| Formula | Space group | Functional | Result |
|---|---|---|---|
| hexagonal Cu5MnRh6O13 | P-6m2 | r²SCAN+U | calculated bandgap energy 0.18 eV |
| cubic Ti3Mn4Sb | Im-3m | r2SCAN meta-GGA | formation energy -0.14 eV/atom |
| tetragonal LaMnAlO4 | P4/nmm | a learned potential, on a structure that the potential relaxed and DFT didn't | MLIP-relaxed volume (no DFT relaxation) 11.86 Å^3/atom; E_f (MLIP energy and geometry, not DFT-relaxed) -3.138 eV/atom; MLIP energy above competing phases (MLIP-relaxed structure, no DFT relaxation) 130 meV per atom |
| Y2ZnRuO6 | P21/c | r2SCAN meta-GGA | volume 12.6 Å^3/atom |